At the r2SCAN+rVV10 level, a short-circuited Pt(001)/BaTiO3(001)/Pt(001) capacitor with a tetragonal P4mm film (film of 17 cation planes ending in BaO, fcc Pt taking the film's in-plane lattice, abrupt single-domain model, one complete Ca layer replacing the outermost cations at the top interface, top interface at the tail of P) (remark: not checked against measurements) shows an out-of-plane polarization in the film's middle as a share of the bulk's of 107 %.

At the r2SCAN+rVV10 level, an MFM capacitor of tetragonal (P4mm) PbZr0.5Ti0.5O3 (001) with its Ni-terminated NiAl(001) top and bottom electrodes shorted (16 cation planes thick, ending in (Zr,Ti)O2 below and PbO above, ordered alloy, CsCl-type NiAl strained to fit the film, abrupt single-domain model, polarized away from the top interface) (remark: not checked against measurements; carriers spilled into the film in r2SCAN+rVV10, so barriers and fields reflect a pinned band edge, not the interface) shows an out-of-plane polarization in the film's middle as a share of the bulk's of 81 %.

According to r2SCAN+rVV10, a wurtzite Al0.86B0.14N(0001) film sandwiched between two W(111) electrodes under short-circuit boundary conditions (single-domain ordered alloy film of 8 cation planes, less abundant cation in zigzag chains, atomically sharp contacts to bcc tungsten strained to the film) (remark: not checked against measurements) has an out-of-plane polarization in the film's middle as a share of the bulk's of 99 %.

According to r2SCAN+rVV10, a shorted capacitor of polar (Pca21) Hf0.5Zr0.5O2 (001) between RuAl(110) electrodes (8 cation planes thick, ordered alloy, CsCl-type RuAl strained to fit the film, abrupt single-domain model, polarization counted from cubic fluorite, with 1/2 O removed for each outermost cation at its top interface, polarized away from the top interface) (remark: not checked against measurements) has an out-of-plane polarization in the film's middle as a share of the bulk's of 106 %.

According to r2SCAN+rVV10, a polar orthorhombic Hf0.5Zr0.5O2(001) thin film (space group Pca2_1) with niobium (001) top and bottom electrodes shorted together (8 cation layers, ordered cation arrangement, mismatch taken up by straining the bcc Nb, abrupt interfaces, no domain walls, P = 0 taken at cubic fluorite) (remark: not checked against measurements) has an out-of-plane polarization in the film's middle as a share of the bulk's of 94 %.

At the r2SCAN+rVV10 level, a wurtzite Al0.67Sc0.33N(0001) film sandwiched between two Pt(111) electrodes under short-circuit boundary conditions (8 cation planes thick, ordered alloy with zigzag chains of the rarer cation, fcc Pt strained to fit the film, abrupt single-domain model, with 1 N removed and 1 O added for each outermost cation at its top interface, polarized toward the top interface) (remark: not checked against measurements; a band edge is near the Fermi level in r2SCAN+rVV10, so carriers may spill into the film) shows an out-of-plane polarization in the film's middle as a share of the bulk's of 88 %.

At the r2SCAN+rVV10 level, a polar orthorhombic Hf0.5Zr0.5O2(111) thin film (space group Pca2_1) with platinum (111) top and bottom electrodes shorted together (ferroelectric: ordered alloy, 10 cation layers, single domain, electrodes: FCC Pt strained to the ferroelectric, interfaces: abrupt, polarization reference: cubic fluorite) (remark: not checked against measurements; an electrode reconstructed) shows an out-of-plane polarization in the film's middle as a share of the bulk's of 100 %.

At the r2SCAN+rVV10 level, a short-circuited thin-film capacitor of (001)-oriented P4mm PbZr0.5Ti0.5O3 contacted by the LaO planes of two LaNiO3(001) electrodes (cation-plane thickness 17, (Zr,Ti)O2 terminations, ordered Zr-Ti alloy, cubic LaNiO3 perovskite electrodes strained to the film, idealized abrupt single-domain model) (remark: not checked against measurements; the electrode is strained by up to 5.1%; carriers spilled into the film in r2SCAN+rVV10, so barriers and fields reflect a pinned band edge, not the interface) shows an out-of-plane polarization in the film's middle as a share of the bulk's of 82 %.